DFT results

With r2SCAN molecular dynamics, we obtain for one impact of a neutral 25 eV Ar atom on bare MgO(100) (incident along the normal, aimed at a point 0.1 Å from the middle of the widest gap between the top atoms, on a line that passes 1.40 Å from O at the top and 1.45 Å from Mg at the top, slab at 0 K, depths below the host's highest atom, negative above it) (remark: the total energy wasn't well conserved; one trajectory, not a mean) a net potential-energy increase ΔE_p after 217.7 fs of 6.85 eV.
Calculations on 3C-SiC (F-43m) with Mg on 6.25% of the C sites (3.0×10²¹ cm⁻³) (periodic array of neutral dopants, at the undoped r2SCAN lattice, site symmetry 3m, no spin-orbit coupling) with r2SCAN (remark: not checked against measurements; another form is close in energy, and other methods may prefer it) yield a doping shift ΔE_v of the lowest-energy component of the split VB edge of -0.355 eV, a spectral weight carried by the lowest component of the split valence band maximum of 38 %, a doping-induced shift of the second-lowest sublevel of the split valence band edge of -0.277 eV, a spectral weight carried by the second-lowest component of the split valence band maximum of 24 %, a doping-induced shift of the third-lowest split valence band edge level of 1.400 eV and a spectral weight of the third-lowest split valence-band-edge level of 9 %.